First-principles data

formula, case, theory, remark, "log10 of the net turnover frequency in s⁻¹ at 150 °C, neglecting competing reactions", "log10 of the net turnover frequency in s⁻¹ at 250 °C, neglecting competing reactions", "log10 of the net turnover frequency in s⁻¹ at 350 °C, neglecting competing reactions"
"hydroxylated m-HfO₂(1̄11) (2.3 terminal OH/nm², 2.3 bridging OH/nm²)", "reaction Hf(NMe2)4 → Hf(NMe2)3* + NMe2* (Hf(NMe2)4 = tetrakis(dimethylamido)hafnium) at a full inhibitor layer of aniline (bound by aniline + OH* → C6H6N* + H2O; 4.6 per nm²), 1.31 nm² surface unit cell, gas-phase pressure of 10 Pa", transition-state theory on r2SCAN+rVV10, "not checked against measurements; from a constrained structure, not a true saddle; the final products' energy is unknown; the inhibitors move aside, over an unknown barrier; with estimated vibrations", -145.9, -119.7, -101.9